Calculated properties

Task: estimate the DFT (r2SCAN) result for trigonal Y3As2S in P-3m1.
Answer: E_form -2.00 eV/atom

Q: What does DFT (r2SCAN) give for tetragonal Rh4PdIn5 in P4/mmm?
A: The E_form is -0.53 eV/atom.

Q: What does DFT (r2SCAN) give for rhombohedral TlCd2PaO6 in R3?
A: The E_form is -2.01 eV/atom.

Task: estimate the DFT (r2SCAN) result for hexagonal LuTa7O19 in P-6c2.
Answer: E_form -3.18 eV/atom

Q: What does DFT (r2SCAN) give for rhombohedral EuNbF6 in R-3m?
A: The E_form is -3.58 eV/atom.

Task: estimate the DFT (r2SCAN) result for TiIrCuGa in F-43m.
Answer: E_form -0.56 eV/atom

Task: estimate the DFT (r2SCAN) result for tetragonal Sr2Ni3AgSb4 in P-4m2.
Answer: E_form -0.55 eV/atom

Task: estimate the DFT (r2SCAN) result for Mg6Ag5In in Immm.
Answer: E_form -0.20 eV/atom

Task: estimate the r2SCAN+U result for trigonal RbCoTeO6 in P312.
Answer: E_form -1.12 eV/atom

Q: What does r2SCAN+U give for cubic Ra2NbMoO6 in Fm-3m?
A: The E_form is -2.95 eV/atom.

Task: estimate the r2SCAN+rVV10 result for Rb2RhNp2S6 in C2/m.
Answer: E_form -1.49 eV/atom

Q: What does DFT (r2SCAN) give for Y2Pd3Al5 in Ibam?
A: The E_form is -0.83 eV/atom.

Q: What does DFT (r2SCAN) give for monoclinic Nb8Sn2Ge in C2/m?
A: The E_form is -0.19 eV/atom.

Q: What does DFT (r2SCAN) give for tetragonal CaPd4Cu2 in I4/mmm?
A: The E_form is -0.30 eV/atom.

Task: estimate the r2SCAN+U result for orthorhombic UCm3O7 in Cmcm.
Answer: E_form -3.64 eV/atom

Q: What does DFT (r2SCAN) give for Y2TaNbSi2 in P-4m2?
A: The E_form is -0.70 eV/atom.

Task: estimate the DFT (r2SCAN) result for orthorhombic Mg6Au5Zn in Immm.
Answer: E_form -0.53 eV/atom

Task: estimate the DFT (r2SCAN) result for tetragonal FeSn4 in I4/mmm.
Answer: E_form 0.15 eV/atom

Q: What does DFT (r2SCAN) give for LaNbGe in I4/mmm?
A: The E_form is -0.62 eV/atom.

Q: What does DFT (r2SCAN) give for BaMn2AsP in I4mm?
A: The E_form is -1.02 eV/atom.

Q: What does DFT (r2SCAN) give for monoclinic CoRuSe4 in P2_1/c?
A: The E_form is -0.41 eV/atom.

Task: estimate the r2SCAN+rVV10 result for orthorhombic KAuPuS3 in Cmcm.
Answer: E_form -1.36 eV/atom

Q: What does r2SCAN+rVV10 give for orthorhombic Cs3Ge2I4Cl3 in Imm2?
A: The E_form is -1.32 eV/atom.

Task: estimate the DFT (r2SCAN) result for monoclinic Sc4Cu2In5 in P2/m.
Answer: E_form -0.44 eV/atom